Calculated properties

- CdY₂ScN [P4/mmm], at the lattice parameters of MgY₂ScN: DFT-PBEsol ρλ figure of merit for c-axis transport 18.03 10⁻¹⁶ Ω m²
- La2Al2S [R-3m]: PET-MAD-S 1.6 (machine-learned potential) lowest ω_opt(Γ) (< 0 if imaginary) 83.10 1/cm
- Zn2SiS4 [Fd-3m]: BEEF-vdW ω_max(Γ) of the simulation cell 413.9 1/cm, Voigt-Reuss-Hill Poisson ratio ν_VRH 0.339, v_L (polycrystal) 5.687 km/s, shear sound speed (polycrystalline) 2.804 km/s, elastic Debye temperature θ_D 354.9 K
- NaLiBe2Sb2 [P-3m1], on the lattice of NaLiBe2As2: DFT-PBEsol mean nearest-neighbour (NN) spacing 2.496 Å, average nearest-neighbor distance at the 3-coordinate Sb site 2.368 Å